Within LAK on r2SCAN geometries, an In atom (bonded to 5 O at 2.04 to 2.22 Å) in InGaZnO₄ (amorphous, low density, 4.75 g/cm³) (defect-free, quenched sample 5) (remark: such values missed their lab check, which had only other elements; a learned potential made the glass) is found to have a quadrupole coupling constant C_Q of ¹¹⁵In of 139 MHz.